Calculated properties

TASK gives In on P's site near the interface of Al2O3 on In-terminated InP(001) (1.1 Å into the InP from interface 2, the lower cation-terminated (001) face of InP against Al2O3, at a site bonded to 4 In) (remark: one site in one model; includes a wider rearrangement of the stack; the same calculation in HSE06 missed its lab check) an energy of the +2/0 transition level relative to the valence-band edge of InP of 0.71 eV, an energy of the 0/-1 transition level relative to the valence-band edge of InP of 1.00 eV and an energy of the -1/-2 transition level relative to the valence-band edge of InP of 1.51 eV.